oxygen vacancy with 2 incorporated hydrogen atoms near the interface of monoclinic HfO2(001) on amorphous SiO2, 1.5 Å from interface 1 in m-HfO2; DFT-r2SCAN (remark: one site in one model; the same calculation in HSE06 missed its lab check); Fermi level above the monoclinic HfO2 VBM at which charge states +2 and 0 have equal formation energy 2.93 eV; Fermi level above the monoclinic HfO2 VBM at which charge states 0 and -1 have equal formation energy 4.34 eV